DFT results

crystal & symmetry & system & method & shortest La–S bond length, q = +1 [Å] & La displacement from the ideal lattice site, charge state +1 [Å] \\
\hline
Ge4Se3S & P-1 & La on Ge's site, an ordered alloy, on the 2i site with 1 S + 2 Se neighbours at a mean 2.53 Å & DD-RSH-CAM & 2.93 & 0.64 \\